Compound, Space group, Theory, Bulk modulus [GPa]
Sc5CoSb3, #193, MACE-MPA-0 (machine-learned potential), 68
BSb, P-6m2, DFT (LDA), 51